DFT results

Sc2InN3 in I4/mmm
functional: r2SCAN
m_e*: 0.34 m0

rhombohedral Ag1 F6 Pt1 in #148, Cl(F), 1 in 24
functional: PBEsol
density of states within about 0.4 eV of the Fermi energy: 0.733 states/eV per atom

rhombohedral Ga4 Mn3 in #166, (0001) face, 19.5 Å film
functional: r2SCAN
density of states within about 0.2 eV of the Fermi energy: 0.386 states/eV per atom
spin polarisation near the Fermi level: -17.78 %
largest atomic spin magnetic moment: 3.302 μB

monoclinic Ga2 In2 La3 in #12, (001) face, 7.8 Å film
functional: r2SCAN
density of states within about 0.2 eV of the Fermi energy: 0.913 states/eV per atom